Computed values

Crystal, Space group, Functional, Result
NbBeB, I4₁md, DFT-r2SCAN, "unscreened plasma frequency ωp from the r²SCAN functional 2.32 eV; electrical resistivity of a square nanowire 8 nm wide at room temperature (r2SCAN) 64.5 uOhm cm; phonon-limited resistivity at 77 K from the Ziman formula (r2SCAN) 0.62 uOhm cm; temperature coefficient of resistivity (TCR) due to electron-phonon scattering at room temperature 0.49 % per K; electron transport lifetime τtr at room temperature (Drude model, r2SCAN) 84.8 fs; r2SCAN electrical resistivity anisotropy ratio (max/min) 1.12"
ZrGa₂, Cmmm, DFT-r2SCAN, "unscreened plasma frequency ωp from the r²SCAN functional 4.20 eV; electrical resistivity of a square nanowire 8 nm wide at room temperature (r2SCAN) 30.0 uOhm cm; phonon-limited resistivity at 77 K from the Ziman formula (r2SCAN) 3.17 uOhm cm; phonon-limited (1/ρ)(dρ/dT) at room temperature from r2SCAN 0.36 % per K; electron transport lifetime τtr at room temperature (Drude model, r2SCAN) 13.6 fs; r2SCAN electrical resistivity anisotropy ratio (max/min) 1.77"
LiRhH₂, R3̄m, DFT-r2SCAN, "unscreened plasma frequency ωp from the r²SCAN functional 5.35 eV; electrical resistivity of a square nanowire 8 nm wide at room temperature (r2SCAN) 19.6 uOhm cm; phonon-limited resistivity at 77 K from the Ziman formula (r2SCAN) 1.65 uOhm cm; phonon-limited (1/ρ)(dρ/dT) at room temperature from r2SCAN 0.564 % per K; electron transport lifetime τtr at room temperature (Drude model, r2SCAN) 11.6 fs; r2SCAN electrical resistivity anisotropy ratio (max/min) 2.54"
ordered SrMg₁.₅Cd₀.₅, R3̄m, DFT-r2SCAN, "unscreened plasma frequency ωp from the r²SCAN functional 4.58 eV; electrical resistivity of a square nanowire 8 nm wide at room temperature (r2SCAN) 37.0 uOhm cm; phonon-limited resistivity at 77 K from the Ziman formula (r2SCAN) 3.98 uOhm cm; phonon-limited (1/ρ)(dρ/dT) at room temperature from r2SCAN 0.352 % per K; electron transport lifetime τtr at room temperature (Drude model, r2SCAN) 10.9 fs; ratio of the largest to the smallest principal resistivity 1.03"
Zr2TcIn, P4/mmm, DFT-r2SCAN, "unscreened plasma frequency ωp from the r²SCAN functional 2.58 eV; electrical resistivity of a square nanowire 8 nm wide at room temperature (r2SCAN) 64.5 uOhm cm; phonon-limited resistivity at 77 K from the Ziman formula (r2SCAN) 5.15 uOhm cm; phonon-limited (1/ρ)(dρ/dT) at room temperature from r2SCAN 0.361 % per K; electron transport lifetime τtr at room temperature (Drude model, r2SCAN) 22.6 fs; r2SCAN electrical resistivity anisotropy ratio (max/min) 1.13"
B19 WIr, Pmma, DFT-r2SCAN, "unscreened plasma frequency ωp from the r²SCAN functional 6.69 eV; electrical resistivity of a square nanowire 8 nm wide at room temperature (r2SCAN) 18.3 uOhm cm; phonon-limited resistivity at 77 K from the Ziman formula (r2SCAN) 1.81 uOhm cm; phonon-limited (1/ρ)(dρ/dT) at room temperature from r2SCAN 0.36 % per K; electron transport lifetime τtr at room temperature (Drude model, r2SCAN) 9.3 fs; ratio of the largest to the smallest principal resistivity 1.01"
Zr₂TlN MAX phase, -, DFT-r2SCAN, "unscreened plasma frequency ωp from the r²SCAN functional 3.65 eV; electrical resistivity of a square nanowire 8 nm wide at room temperature (r2SCAN) 62.4 uOhm cm; phonon-limited resistivity at 77 K from the Ziman formula (r2SCAN) 6.06 uOhm cm; temperature coefficient of resistivity (TCR) due to electron-phonon scattering at room temperature 0.39 % per K; electron transport lifetime τtr at room temperature (Drude model, r2SCAN) 8.5 fs; r2SCAN electrical resistivity anisotropy ratio (max/min) 1.2"
YMgPd, P6̄2m, DFT-r2SCAN, "unscreened plasma frequency ωp from the r²SCAN functional 3.33 eV; electrical resistivity of a square nanowire 8 nm wide at room temperature (r2SCAN) 42.9 uOhm cm; phonon-limited resistivity at 77 K from the Ziman formula (r2SCAN) 11.25 uOhm cm; temperature coefficient of resistivity (TCR) due to electron-phonon scattering at room temperature 0.35 % per K; electron transport lifetime τtr at room temperature (Drude model, r2SCAN) 7.6 fs; r2SCAN electrical resistivity anisotropy ratio (max/min) 2.28"
Li₂Si, R3̄m, DFT-r2SCAN, "unscreened plasma frequency ωp from the r²SCAN functional 4.15 eV; electrical resistivity of a square nanowire 8 nm wide at room temperature (r2SCAN) 30.5 uOhm cm; phonon-limited resistivity at 77 K from the Ziman formula (r2SCAN) 2.05 uOhm cm; phonon-limited (1/ρ)(dρ/dT) at room temperature from r2SCAN 0.39 % per K; electron transport lifetime τtr at room temperature (Drude model, r2SCAN) 15.9 fs; r2SCAN electrical resistivity anisotropy ratio (max/min) 3.67"
MoN, P6₃/mmc, DFT-r2SCAN, "unscreened plasma frequency ωp from the r²SCAN functional 6.83 eV; electrical resistivity of a square nanowire 8 nm wide at room temperature (r2SCAN) 19.4 uOhm cm; phonon-limited resistivity at 77 K from the Ziman formula (r2SCAN) 2.17 uOhm cm; phonon-limited (1/ρ)(dρ/dT) at room temperature from r2SCAN 0.41 % per K; electron transport lifetime τtr at room temperature (Drude model, r2SCAN) 5.6 fs; r2SCAN electrical resistivity anisotropy ratio (max/min) 4.12"
MgPd₅Se, P4/mmm, DFT-r2SCAN, "unscreened plasma frequency ωp from the r²SCAN functional 3.32 eV; electrical resistivity of a square nanowire 8 nm wide at room temperature (r2SCAN) 40.2 uOhm cm; phonon-limited electrical resistivity at 77 K from the Ziman formula 5.04 uOhm cm; phonon-limited (1/ρ)(dρ/dT) at room temperature from r2SCAN 0.35 % per K; electron transport lifetime τtr at room temperature (Drude model, r2SCAN) 16.2 fs; r2SCAN electrical resistivity anisotropy ratio (max/min) 1.58"
ScNbB₃, Cmcm, DFT-r2SCAN, "unscreened plasma frequency ωp from the r²SCAN functional 4.64 eV; electrical resistivity of a square nanowire 8 nm wide at room temperature (r2SCAN) 15.3 uOhm cm; phonon-limited resistivity at 77 K from the Ziman formula (r2SCAN) 0.60 uOhm cm; phonon-limited (1/ρ)(dρ/dT) at room temperature from r2SCAN 0.518 % per K; electron transport lifetime τtr at room temperature (Drude model, r2SCAN) 16.8 fs; r2SCAN electrical resistivity anisotropy ratio (max/min) 2.24"
LuCd₃, Cmcm, DFT-r2SCAN, unscreened plasma frequency ωp from the r²SCAN functional 5.06 eV; electrical resistivity of a square nanowire 8 nm wide at room temperature (r2SCAN) 22.1 uOhm cm; phonon-limited resistivity at 77 K from the Ziman formula (r2SCAN) 3.05 uOhm cm; phonon-limited (1/ρ)(dρ/dT) at room temperature from r2SCAN 0.343 % per K; Drude relaxation time at room temperature 13.4 fs; r2SCAN electrical resistivity anisotropy ratio (max/min) 1.91
Rh3Tl2S2, R-3m, DFT-r2SCAN, unscreened plasma frequency ωp from the r²SCAN functional 2.98 eV; electrical resistivity of a square nanowire 8 nm wide at room temperature (r2SCAN) 92.9 uOhm cm; phonon-limited resistivity at 77 K from the Ziman formula (r2SCAN) 17.75 uOhm cm; phonon-limited (1/ρ)(dρ/dT) at room temperature from r2SCAN 0.35 % per K; Drude relaxation time at room temperature 6.0 fs; r2SCAN electrical resistivity anisotropy ratio (max/min) 1.36
Sc2SnN, P63/mmc, DFT-r2SCAN, "unscreened plasma frequency ωp from the r²SCAN functional 3.99 eV; electrical resistivity of a square nanowire 8 nm wide at room temperature (r2SCAN) 25.4 uOhm cm; phonon-limited resistivity at 77 K from the Ziman formula (r2SCAN) 1.92 uOhm cm; phonon-limited (1/ρ)(dρ/dT) at room temperature from r2SCAN 0.41 % per K; electron transport lifetime τtr at room temperature (Drude model, r2SCAN) 17.4 fs; r2SCAN electrical resistivity anisotropy ratio (max/min) 4.38"
Hf₂S, P6₃/mmc, DFT-r2SCAN, "unscreened plasma frequency ωp from the r²SCAN functional 2.99 eV; electrical resistivity of a square nanowire 8 nm wide at room temperature (r2SCAN) 64.8 uOhm cm; phonon-limited resistivity at 77 K from the Ziman formula (r2SCAN) 7.37 uOhm cm; phonon-limited (1/ρ)(dρ/dT) at room temperature from r2SCAN 0.36 % per K; electron transport lifetime τtr at room temperature (Drude model, r2SCAN) 12.4 fs; ratio of the largest to the smallest principal resistivity 1.09"
Li₄PtAg, P3̄m1, DFT-r2SCAN, "unscreened plasma frequency ωp from the r²SCAN functional 5.68 eV; electrical resistivity of a square nanowire 8 nm wide at room temperature (r2SCAN) 14.5 uOhm cm; phonon-limited resistivity at 77 K from the Ziman formula (r2SCAN) 1.74 uOhm cm; phonon-limited (1/ρ)(dρ/dT) at room temperature from r2SCAN 0.376 % per K; electron transport lifetime τtr at room temperature (Drude model, r2SCAN) 13.9 fs; ratio of the largest to the smallest principal resistivity 1.76"
B11 ZrAg, -, DFT-r2SCAN, "unscreened plasma frequency ωp from the r²SCAN functional 4.50 eV; electrical resistivity of a square nanowire 8 nm wide at room temperature (r2SCAN) 29.8 uOhm cm; phonon-limited resistivity at 77 K from the Ziman formula (r2SCAN) 2.75 uOhm cm; phonon-limited (1/ρ)(dρ/dT) at room temperature from r2SCAN 0.36 % per K; electron transport lifetime τtr at room temperature (Drude model, r2SCAN) 14.9 fs; ratio of the largest to the smallest principal resistivity 1.18"